Calculated properties

We ran r²SCAN+rVV10, harmonic on olivine-type Mg2GeS4 and found that its lowest cell-doubling phonon frequency (r2SCAN, negative if imaginary) is 40 cm^-1, its frequency of the top phonon branch at Γ at the r2SCAN level, ignoring LO-TO splitting is 433 cm^-1, its lowest zone-center optical phonon frequency from r2SCAN (imaginary modes shown as negative) is 63 cm^-1, its ⟨ω_ph⟩ (r2SCAN) is 239 cm^-1, its vibrational zero-point energy at the r²SCAN level is 44.5 meV/atom and its upper edge divided by lower edge of the lowest-frequency gap in the r2SCAN phonon spectrum (set to 1 without a gap) is 1.06. When HgNa3F7 (space group Cm, monoclinic) is calculated with r²SCAN, harmonic, the lowest cell-doubling phonon frequency (r2SCAN, negative if imaginary) is 46 cm^-1, the upper edge divided by lower edge of the lowest-frequency gap in the r2SCAN phonon spectrum (set to 1 without a gap) is 1.07 and the harmonic vibrational heat capacity per unit volume at 298 K calculated with r2SCAN is 2.671 MJ/(m³·K).